Crystal; Symmetry; Functional; Remark; ΔH_mix relative to Na3PS2Se2 (P21) and Na3AsS2Se2 (P21) [meV/atom]
Na6AsPS4Se4; P1, no. 1; HSE06+D3(BJ); doubtful: it includes the strain energy of another functional's geometry; 0.700